Simulation summary

- hexagonal La2O3 (P-3m1), neutral La vacancy, 30-atom cell: PBEsol net μ$_{spin}$ per cell 2.996 μB, highest spin magnetic moment among all atomic sites 0.246 μB
- inverse perovskite AuK$_3$O, N-for-O substitution, 1 in 7: PBEsol net μ$_{spin}$ per cell 1 μB
- ScBiAl2O6 (R3), neutral Bi vacancy, 40-atom cell: PBEsol (remark: doubtful) net μ$_{spin}$ per cell 0.334 μB, highest spin magnetic moment among all atomic sites 0.021 μB
- Ta$_2$O$_5$ (No. 65), P-for-O substitution (site 1 of 3), 10% P: HSE03 (remark: doubtful) net μ$_{spin}$ per cell 0.111 μB, highest spin magnetic moment among all atomic sites 0.032 μB